Computed values

At the HSE06 ΔSCF on r²SCAN+rVV10 geometries level, a surface Si atom (bonded to 3 Si, and to O of the adsorbate; 3.0 Å below the adsorbate-free surface's top heavy atom; one of 2 alike) beside reacted RuO4 (split into ClO2Ru (with Cl from the slab, on Si) and 2 × O (on Si)) on Si(111), with one Cl on each top Si atom (coverage 0.87 per nm²) (remark: its lab check passed, but had no case like this; other products may be lower) shows a core-level Si 2p3/2 binding energy (from the vacuum level of the adsorbate-free surface, calibrated to one measured line) of 105.71 eV and a core-level Si 2p3/2 binding-energy shift (relative to the substrate's own line) of 0.48 eV.
At the PBEsol ΔSCF on r²SCAN+rVV10 geometries level, a surface Si atom (bonded to 3 Ge, and to Si of the adsorbate; level with the adsorbate-free surface's top heavy atom) beside the adsorbed product of the step Si-H* + SiH2(NEt2)2 → Si-SiH2(NEt2)* + HNEt2 on Si0.5Ge0.5(100)-(2×1) slab whose dimer atoms each carry one H (coverage 0.82 per nm²) (remark: its lab check passed, but had no case like this; one random arrangement of the alloy; the product may have lower forms) shows a core-level Si 2p3/2 binding energy (from the vacuum level of the adsorbate-free surface, calibrated to one measured line) of 103.95 eV and a core-level Si 2p3/2 binding-energy shift (relative to the substrate's own line) of -0.14 eV.
According to HSE06 ΔSCF on r²SCAN+rVV10 geometries, a Si atom (in SiH3; bonded to 3 H, and to 3 O of the surface) of the adsorbed product of the step O-H* + SiH3(NiPr2) → O-SiH3* + HNiPr2 on α-Al2O3(0001) chlorinated to 5.1 terminal Cl and 5.1 bridging OH per nm² (coverage 0.73 per nm²) (remark: its lab check passed, but had no case like this; the product may have lower forms) has a core-level Si 2p3/2 binding energy (from the vacuum level of the adsorbate-free surface, calibrated to one measured line) of 108.48 eV.
At the PBEsol ΔSCF on r²SCAN+rVV10 geometries level, a surface Si atom (bonded to 3 N, and to Xe of the adsorbate; 0.4 Å below the adsorbate-free surface's top heavy atom) beside reacted XeF2 (split into Xe (on Si) and 2 × F (on Si)) on bare β-Si3N4(0001) (coverage 0.67 per nm²) (remark: its lab check passed, but had no case like this; the surface is metastable, as it has a lower form; other products may be lower; less sure, as electrons probably drifted into a level that the hole pulls down) shows a core-level Si 2p3/2 binding energy (from the vacuum level of the adsorbate-free surface, calibrated to one measured line) of 107.24 eV and a core-level Si 2p3/2 binding-energy shift (relative to the substrate's own line) of 0.52 eV.
According to PBEsol ΔSCF on r²SCAN+rVV10 geometries, a Si atom (in SiH3; bonded to 3 H, and to O of the surface) of the adsorbed product of the step O-H* + SiH3(NiPr2) → O-SiH3* + HNiPr2 on OH/4H-SiC(0001) (1 OH on every top-layer Si) (coverage 1.02 per nm²) (remark: its lab check passed, but had no case like this; an idealized termination; the product may have lower forms) has a core-level Si 2p3/2 binding energy (from the vacuum level of the adsorbate-free surface, calibrated to one measured line) of 106.20 eV and a core-level Si 2p3/2 binding-energy shift (relative to the substrate's own line) of 0.90 eV.